Computed values

HSE06+D4 predicts that 8H-SiC (-4.5% uniaxial deformation along [0001], cell otherwise fixed) has a calculated minimum direct band gap of 3.816 eV. In the lab, unstrained SiC (cubic, F-43m) shows a smallest direct gap of 6.0 eV (300 K).
DFT-PBE predicts that Ni8GeSi3 (Pm) has a shortest Ni nearest-neighbour distance of 2.289 Å and a maximum first-shell bond length around nickel of 2.821 Å.
PW91 gives γ-TiH (P42/mmc) (-1.5% biaxial strain in the (001) plane) a calculated bandgap of 0.00 eV.
DFT-PBEsol gives Pb2SnSe2Te (I4mm) (-2.25% uniaxial deformation along [100], cell otherwise fixed) a calculated bandgap of 0.00 eV.
DFT-r2SCAN gives a two-dimensional (2D) nanosheet of BiSbSe3 (biaxially strained in plane by +2.4%) an electron band mass of 0.12 mₑ.
PET-MAD-S 1.6 (machine-learned potential) gives Mg2TlAlI8 (Cmmm) an atomic volume of 38.2 Å^3/atom.
DFT-PBEsol gives K2AuYCl6 (Fm-3m) an atomic volume of 28.9 Å^3/atom.
DFT-PBE gives CoCu2Al (Cmmm) an electronic DOS in a window of about ±0.2 eV centered on the Fermi energy of 0.597 states/eV per atom, a Fermi-surface average of vF of 3.310 10⁵ m/s, a spin polarisation of the electronic states near the Fermi level of -43.48 % and a highest spin moment of any atom of 1.443 μB.